Computed values

At the HSE06 with spin–orbit coupling level, p-type conduction in Ba₂PdF₆ (Cmce) (remark: The holes are so heavy that they may hop rather than move in bands, which the calculation assumes) shows a Seebeck coefficient at 300 K (doping 1e+18 per cm³) of 800 μV/K, a Seebeck coefficient at 300 K (doping 1e+19 per cm³) of 601 μV/K, a Seebeck coefficient at 300 K (doping 1e+20 per cm³) of 402 μV/K and a Seebeck coefficient at 300 K (doping 1e+21 per cm³) of 198 μV/K.